Computed values

ordered ZnS0.6Se0.4 (space group R3m), applied [11-20]–[1-100] shear of +1.5% | SevenNet-l3i5 (machine-learned potential) | E(ε) − E(0) 0.382 meV per atom | τ 0.378 GPa
Si4GeC3 (space group P-43m) | r²SCAN | lowest optical-branch frequency at the BZ center (negative for an imaginary mode) 216.4 cm-1